Computed values

Task: estimate the HSE06 result for PtAg15 (space group P-6m2).
Answer: density of states within about 0.4 eV of the Fermi level 0.255 states/eV per atom

Q: What does PBEsol give for the neutral Ge_Co defect in La5Co2Ge (space group Fmmm) (supercell size: 32 atoms)?
A: The density of states within about 0.4 eV of the Fermi level is 0.940 states/eV per atom.

Task: estimate the LDA result for Sb substituting for Bi in In3Bi3Se8 (space group R-3m) (1 in 6).
Answer: density of states within about 0.4 eV of the Fermi level 0.247 states/eV per atom

Task: estimate the r2SCAN result for the C_B defect in SrIr2B2 (space group Fddd) (1 of 12 replaced).
Answer: density of states within about 0.4 eV of the Fermi level 0.190 states/eV per atom

Q: What does r2SCAN+rVV10+SOC give for the La_Y defect in YZn2Ga2 (space group I4/mmm) (20% La doping) (remark: doubtful: differences from other cells or methods may come from unequal k-meshes, smearings or other settings)?
A: The density of states within about 0.4 eV of the Fermi level is 0.253 states/eV per atom.

Task: estimate the r2SCAN result for Ni3PdCu (space group Cmcm).
Answer: density of states within about 0.4 eV of the Fermi level 1.074 states/eV per atom, spin polarisation near the Fermi level -73.84 %, highest zone-centre vibration of the computed cell 271.8 cm⁻¹, largest spin moment on one atom 0.895 μB and energy of mixing from Pd4Cu and Ni4Cu in the I4/mmm structure 49.95 meV/atom

Q: What does LDA give for a neutral Al vacancy (site 3 of 6) in Ti4NiAgAl6 (space group Imm2) (24-atom cell)?
A: The density of states within about 0.4 eV of the Fermi level is 0.815 states/eV per atom.

Task: estimate the HSE06 result for a neutral Ta-on-Co antisite in Ti2Ta2Co (space group I4/mmm) (25-atom cell).
Answer: density of states within about 0.4 eV of the Fermi level 0.834 states/eV per atom, spin polarisation near the Fermi level -9.02 % and largest spin moment on one atom 1.602 μB

Q: What does HSE06 give for HfCr2Al5 (space group C2/m)?
A: The density of states within about 0.4 eV of the Fermi level is 0.356 states/eV per atom.

Task: estimate the optB86b-vdW result for the Zr_In defect in D022 Pd3In (1 of 8 replaced).
Answer: density of states within about 0.4 eV of the Fermi level 0.493 states/eV per atom

Q: What does HSE06 give for Ag3F8 (space group P2_1/c)?
A: The density of states within about 0.4 eV of the Fermi level is 0.223 states/eV per atom.

Q: What does PBEsol give for the neutral H_i defect in Ni3Au4 (space group I4/mmm) (supercell size: 35 atoms)?
A: The density of states within about 0.4 eV of the Fermi level is 1.130 states/eV per atom, the spin polarisation near the Fermi level is -22.16 %, the net spin moment of the cell is 3.797 μB and the largest spin moment on one atom is 0.481 μB.

Task: estimate the WC result for the I_Te defect in Sn3Te (space group P4/mmm) (1 of 8 replaced).
Answer: density of states within about 0.4 eV of the Fermi level 0.471 states/eV per atom

Task: estimate the r2SCAN result for Ge substituting for Ga in Mo2Ga2C (space group P63/mmc) (1 in 16).
Answer: density of states within about 0.4 eV of the Fermi level 0.390 states/eV per atom

Q: What does PBEsol give for VCuAl (space group I4mm)?
A: The density of states within about 0.4 eV of the Fermi level is 0.552 states/eV per atom.

Task: estimate the HISS result for the La_Ca defect in ordered Ba0.75Ca0.25 (space group C2/m) (1 of 8 replaced).
Answer: density of states within about 0.4 eV of the Fermi level 1.437 states/eV per atom

Task: estimate the SOGGA result for the C_B defect in YRh2NiB (space group P2/m) (1 of 6 replaced).
Answer: density of states within about 0.4 eV of the Fermi level 0.301 states/eV per atom

Q: What does GAM give for the Cu_Rh defect in Sr3Rh4Bi4 (space group I-42m) (1 of 12 replaced)?
A: The density of states within about 0.4 eV of the Fermi level is 0.772 states/eV per atom, the spin polarisation near the Fermi level is 1.93 %, the net spin moment of the cell is 2.38 μB and the largest spin moment on one atom is 0.177 μB.

Q: What does LDA give for a neutral B interstitial in Zr3InC (space group Pm-3m) (40-atom cell)?
A: The density of states within about 0.4 eV of the Fermi level is 0.529 states/eV per atom.

Task: estimate the optB88-vdW result for the neutral V_N defect in Zr4GaSnN2 (space group P-6m2) (supercell size: 32 atoms).
Answer: density of states within about 0.4 eV of the Fermi level 0.513 states/eV per atom

Task: estimate the EV93 result for Pt substituting for Pd in Ti3Pd (space group Pm-3n) (1 in 8).
Answer: density of states within about 0.4 eV of the Fermi level 1.321 states/eV per atom

Q: What does PBEsol give for the Ru_Co defect in Co4Pt5Ni4 (space group P-1) (1 of 8 replaced)?
A: The density of states within about 0.4 eV of the Fermi level is 1.250 states/eV per atom, the spin polarisation near the Fermi level is -43.14 %, the net spin moment of the cell is 21.96 μB and the largest spin moment on one atom is 1.932 μB.

Q: What does r2SCAN+SOC give for the neutral V_La defect (6-fold site) in La3CuN3 (space group P4/mmm) (supercell size: 28 atoms)?
A: The density of states within about 0.4 eV of the Fermi level is 0.159 states/eV per atom.

Q: What does r2SCAN give for the Ga_Ge defect in LaCu3Ge2 (space group P6_3/mmc) (1 of 12 replaced)?
A: The density of states within about 0.4 eV of the Fermi level is 0.388 states/eV per atom.

Q: What does PBEsol give for Mg substituting for Al in beta1-Cu3Al (space group Fm-3m) (1 in 8)?
A: The density of states within about 0.4 eV of the Fermi level is 0.273 states/eV per atom.

Q: What does r2SCAN give for a neutral N interstitial in CaCr2B6 (space group Immm) (27-atom cell)?
A: The density of states within about 0.4 eV of the Fermi level is 0.407 states/eV per atom.

Task: estimate the r2SCAN+D3(BJ)-ATM result for Ir5Rh (space group Amm2).
Answer: density of states within about 0.4 eV of the Fermi level 1.209 states/eV per atom

Q: What does r2SCAN+D3(BJ)-ATM+SOC give for the neutral V_Sc defect in Sc4RuIr3 (space group I4/mmm) (supercell size: 32 atoms)?
A: The density of states within about 0.4 eV of the Fermi level is 0.417 states/eV per atom.

Q: What does HSE06 give for the Mg_Al defect in Ti5Al2C3 (space group R-3m) (1 of 8 replaced)?
A: The density of states within about 0.4 eV of the Fermi level is 0.263 states/eV per atom.

Q: What does PBEsol give for the As_Si defect (next to 4 Ge, 5 Si, 3 Ta and 2 Ti) in Ti2Ta2Ge3Si5 (space group C2) (1 of 10 replaced)?
A: The density of states within about 0.4 eV of the Fermi level is 0.357 states/eV per atom.

Q: What does rVV10 give for the Se_Si defect in 1T-SiTe2 (11.1% Se doping)?
A: The density of states within about 0.4 eV of the Fermi level is 0.533 states/eV per atom.

Task: estimate the vdW-DF-cx result for Mo substituting for Cr (site 1 of 2) in HfNb2Cr2N5 (space group R3m) (1 in 8) (remark: doubtful: the cells may differ in a second way, such as a distortion that only some of them made, so their differences needn't come from the stated change).
Answer: density of states within about 0.4 eV of the Fermi level 0.383 states/eV per atom, spin polarisation near the Fermi level -1.65 % and net spin moment of the cell 15.64 μB